Computed values

H-Si(111) surface with each top Si atom singly terminated, etch step (*Si)GeI3 + H2O(g) → *SiH + GeI3(OH)(g) (H2O breaking the last Ge-Si back bond), 1.15 nm² surface cell
functional: r2SCAN+rVV10
remark: a structure isn't fully relaxed
Ge-O distance at the transition state (a bond that the reaction forms): 2.03 Å
Si-H distance at the transition state (a bond that the reaction forms): 2.11 Å
oxygen–hydrogen separation in the transition state for the bond that breaks: 1.03 Å
germanium–silicon separation in the transition state for the bond that breaks: 3.79 Å